With rev-vdW-DF2, we obtain for an adlayer of MoCp on Mo(111) (1.2 nm² cell) (remark: a forced packing, past saturation) a work function (4.2 per nm²) of 3.58 eV, a mean Bader charge per adsorbate (4.2 per nm²) of -0.26 e, a work function (5.8 per nm²) of 4.49 eV and a mean Bader charge per adsorbate (5.8 per nm²) of -0.20 e. Calculations on a freestanding 1.74-nm-thick (111)-oriented thin film of CoSi₂ [Fm-3m] (17 atomic planes, both surfaces truncated at the Si plane 1.53 Å above the next Si plane) with RPBE on rescaled r²SCAN geometries (remark: this method missed its lab check on elements' work functions) yield a work function of 5.45 eV. Calculations on Al-terminated Al₃Ta(110) with an adlayer of (CH₃)₃CN (cell cross-section 1.86 nm^2) with rev-vdW-DF2 (remark: the surface itself rearranges; at best metastable in rev-vdW-DF2; may be far too high, as forms that rebuild the surface were set aside) yield a work function (5.4 per nm²) of 3.27 eV. Calculations on B adlayer on the Pt(111) surface (cell cross-section 1.29 nm^2) with rev-vdW-DF2 (remark: the surface itself rearranges; may be far too high, as forms that rebuild the surface were set aside) yield a work function (21.8 per nm²) of 5.27 eV, a mean Bader charge per adsorbate (21.8 per nm²) of 0.19 e, a work function (23.3 per nm²) of 5.20 eV and a mean Bader charge per adsorbate (23.3 per nm²) of 0.15 e.